MgZn2Se3 (space group Cc) by HSEsol => calculated VBM–CBM gap 2.72 eV